With r2SCAN ΔSCF on HSE06 geometries, we obtain for an N atom (bonded to 1 H at 1.01 Å and 3 Si at 1.77 to 2.02 Å; 2.6 Å from the defect's centre; 3.0 Å into the amorphous Si3N4 from the interface) at an N dangling bond (backed by two Si) (charge -1; 1.3 Å into the amorphous Si3N4 from the interface) in a stack of SiO2/Si3N4 interface model 2 (remark: atoms' shifts narrowly missed their lab check; one small model of the interface) a N 1s BE shift vs. the same atom without the defect of -0.33 eV. Calculations on tetragonal (P4mm) KNbO3(001) sandwiched between NiO2-terminated LaNiO3(001) electrodes under short-circuit conditions (17 cation planes thick, ending in KO, cubic perovskite LaNiO3 strained to fit the film, abrupt single-domain model, planes counted from the interface that the polarization points away from) with r2SCAN+rVV10 (remark: not checked against measurements) yield an out-of-plane polar off-centering of cations relative to anions in cation plane 13 of 0.07 Å, an out-of-plane polar off-centering of cations relative to anions in cation plane 14 of 0.12 Å, an out-of-plane polar off-centering of cations relative to anions in cation plane 15 of 0.07 Å, an out-of-plane polar off-centering of cations relative to anions in cation plane 16 of 0.13 Å and an out-of-plane polar off-centering of cations relative to anions in cation plane 17 of 0.10 Å.